First-principles data

r2SCAN run on O vacancy holding two H in amorphous Ga-Zn oxide (Ga:Zn = 5:1), EF = E_CBM, μ referenced to ½O2 and ½H2 (remark: a learned potential made the glass; not checked against measurements) finished: σ of the defect formation energy E^f over all sampled sites for q = +2 = 0.57 eV, σ of the defect formation energy E^f over all sampled sites for q = 0 = 0.63 eV
transition-state theory on rev-vdW-DF2//r2SCAN+rVV10 run on hydroxylated wurtzite ZnO(0001) surface with a bridging OH density of 5.6 nm⁻², reaction O-H* + ZnEt2 → O-ZnEt* + C2H6 (first ligand exchange), 1.08 nm² simulation cell (remark: r2SCAN+rVV10 missed its lab check on barriers; a barrierless path may exist; a higher saddle may lie on the way; the polar slab has an unscreened field) finished: decadic logarithm of the kinetic constant in 1/s for an intermediate crossing the barrier at 100 °C = 0.6, decadic logarithm of the kinetic constant in 1/s for an intermediate crossing the barrier at 200 °C = 3.1, decadic logarithm of the kinetic constant in 1/s for an intermediate crossing the barrier at 300 °C = 4.7, decadic logarithm of the kinetic constant in 1/s for an intermediate crossing the barrier at 400 °C = 5.8
LAK ΔSCF on r2SCAN geometries run on a-In–Ga–Zn–O with cation ratio In:Ga:Zn = 2:2:1, Ga atom (neighbours O at 1.85, 1.87, 1.87 and 1.88 Å; nearest metal In at 3.17 Å; 3.57 Å from the defect) at interstitial H (charge +1; as a hydroxyl; nearest metals Ga at 2.3 Å, Ga at 2.3 Å, Zn at 2.4 Å, Zn at 2.5 Å and In at 2.6 Å) (remark: not checked against measurements; a learned potential made the glass; includes a lasting rearrangement of the glass; without the cell's charged background, about 0.2 eV higher per unit of positive charge) finished: Ga 2p binding energy relative to the average for gallium in the defect-free film = 0.45 eV
ωB97M-V/SMD//B3LYP-D4 run on silicon wet-etch step in which aqueous H3PO4 breaks the Si-O bond of the model cluster SiH(SiH3)2-OH, 3 additional explicit water molecules, 1 M etchant, direct pathway without adduct formation (remark: this method missed its lab check) finished: Gibbs free energy of the reactant complex relative to the separated reactants at 25 °C = 28.5 kJ/mol, free-energy barrier from the separated reactants for forming one Si–O bond and cleaving another Si–O bond with 3 hydrogen transfers at 25 °C = 58.1 kJ/mol, Gibbs free energy change from the separated reactants to the product complex at 25 °C = 12.7 kJ/mol
r2SCAN-D4//ωB97X-D3(BJ) run on electron-impact cracking of WO2Cl2 gas to WO2Cl⁺ + Cl + 2e⁻ (remark: not checked against measurements) finished: minimum energy thermochemically required for the reaction at 0 K = 14.15 eV
HSE06 run on α-Al2O3, point defect N_i, charge +1, spin 1, about C1 symmetry, nucleus: O with 4 Al at 1.84 to 2.01 Å, 2.57 Å from the atom with the most spin (remark: a lower, rearranged state exists; the ground state is unsure) finished: p-orbital spin population in the atom's PAW sphere = 0.028 electrons
LAK on r2SCAN geometries run on a-In–Ga–Zn–O with cation ratio In:Ga:Zn = 1:2:1, Zn atom (bonded to 4 O; 3.41 Å from the defect) at interstitial H (charge -1; as H on metal; nearest metals Zn at 1.5 Å, Ga at 2.1 Å, In at 3.3 Å, Zn at 3.4 Å and Ga at 3.5 Å) (remark: such values missed their lab check; a learned potential made the glass; usually not the lowest form at this charge; includes a lasting rearrangement of the glass) finished: zinc-67 quadrupolar coupling C_Q = 28.9 MHz
HSE06 on r2SCAN geometries run on amorphous In-Ga-Zn oxide (In:Ga:Zn = 1:3:2), Ga atom (bonded to 4 O; 3.05 Å from the defect) at an O vacancy holding two H (charge 0; as two H on metals; the missing O was bonded to 1 Ga and 3 Zn; nearest metals Ga at 1.8 Å, Zn at 2.0 Å, Zn at 2.2 Å, Zn at 2.2 Å and Ga at 3.0 Å) (remark: such values missed their lab check; a learned potential made the glass) finished: ⁷¹Ga quadrupole coupling constant (C_Q) = 16.7 MHz
TASK on r2SCAN+rVV10 geometries run on a shorted capacitor of wurtzite Al0.67Sc0.33N (0001) between Al(111) electrodes, 8 cation planes thick, ordered alloy with zigzag chains of the rarer cation, fcc Al strained to fit the film, abrupt single-domain model, with 1/3 O added for each outermost cation at its top interface, at the bottom electrode (remark: the same calculation in r2SCAN+rVV10 missed its lab check; an electrode reconstructed; includes any change in the interface's bonding) finished: change in electron Schottky barrier height on polarization reversal (P away from minus toward the electrode) = -0.20 eV
r2SCAN+rVV10 run on lone Bi atom on a substrate-free h-BN monolayer having a single vacancy at an B site (remark: this method missed its lab check) finished: adsorption energy at the most stable site, relative to the isolated atom (positive = bound) = 7.15 eV, energy at the most stable site relative to bulk Bi = -4.61 eV, energy at the most stable site relative to an adatom on the pristine sheet = -6.98 eV
HSE06 run on LaNiSn in Pnma, #62, r2SCAN-relaxed structure, b < c < a finished: ballistic-limit conductance per cross-sectional area, current crossing the (111) plane = 0.332 ×10¹⁵ S/m²
r2SCAN run on 4H-SiC, diffusion of interstitial lithium, path: the lowest for long-range travel within one plane, charge +1 (remark: a rival form or path lies close; not checked against measurements) finished: activation volume for migration (positive when the barrier increases with pressure) = 1.6 Å3, slope of migration energy vs. tensile biaxial strain in the (001) plane = -18 meV/%, minimum strain derivative of the migration barrier over orientations, uniaxial stress along [100] (tensile strain positive) = -46 meV/%, (∂Em/∂ε)_max over orientations, uniaxial stress along [100], tension positive = 13 meV/%